V_O–F complex near the a-Al2O3/β-Ga2O3(-201) interface, at a depth of 0.7 Å in amorphous Al2O3 from interface 2 | hybrid DFT (HSE06) (remark: one site in one model; a lower structure may be missing; not checked against measurements) | binding energy (positive if bound) relative to interstitial F 4.5 Å into the β-Ga2O3 (Fermi level at the VBM of β-Ga2O3) 4.06 eV | binding energy (positive if bound) relative to interstitial F 4.5 Å into the β-Ga2O3 (Fermi level at mid-gap of β-Ga2O3) 4.06 eV